{"compound": "Mg5BaAs4", "space_group": "P-3m1, #164", "system": "temperature: 300", "method": "HSE", "lattice contribution to the thermal conductivity at room temperature, maximum over all directions (Boltzmann transport, HSE06) [W m⁻¹ K⁻¹]": 1.47, "average isotopically pure lattice thermal conductivity at room temperature (BTE, HSE06) [W m⁻¹ K⁻¹]": 1.47, "Γ_4ph/Γ_total of heat-carrying modes (300 K, BTE, HSE06) [%]": 16.4, "cutoff MFP giving half of the total lattice thermal conductivity at room temperature by the BTE with the HSE06 hybrid functional [nm]": 6.6, "phonon thermal conductivity along a at room temperature from the BTE with HSE06 force constants [W m⁻¹ K⁻¹]": 1.47, "lattice thermal conductivity along the b axis at room temperature from the Boltzmann transport equation with HSE06 [W m⁻¹ K⁻¹]": 1.47}
{"compound": "SnTi3Y4O14", "space_group": "R-3m, #166", "method": "HSE", "net magnetic moment μ [Bohr magnetons per atom]": 0.0}
{"compound": "GaFe3Ta2", "space_group": "P6_3/mmc, #194", "method": "r²SCAN", "formation energy from the elements [eV/atom]": -0.2}
{"compound": "ordered Mg0.8Cd0.2S", "space_group": "I-4m2, #119", "method": "HSE", "phonon thermal conductivity along a at room temperature from the BTE with HSE06 force constants [W m⁻¹ K⁻¹]": 15.72, "lattice thermal conductivity along the b axis at room temperature from the Boltzmann transport equation with HSE06 [W m⁻¹ K⁻¹]": 15.72, "HSE06 lattice thermal conductivity κ_lat in the c direction at room temperature from the phonon Boltzmann equation [W m⁻¹ K⁻¹]": 6.30, "cutoff MFP giving half of the total lattice thermal conductivity at room temperature by the BTE with the HSE06 hybrid functional [nm]": 39.8, "average isotopically pure lattice thermal conductivity at room temperature (BTE, HSE06) [W m⁻¹ K⁻¹]": 13.09, "4ph share of heat-carrying phonon scattering at room temperature in HSE06 [%]": 11.8}